Computed values

Task: estimate the r2SCAN result for Ba on Hf's site next to N on O's site in monoclinic HfO2 in P21/c (charge +3, at a 3-fold site of O, C1 symmetry).
Answer: mean distance from N to 2 O neighbours (for the defect's N) 1.264 Å and net spin moment 0 μB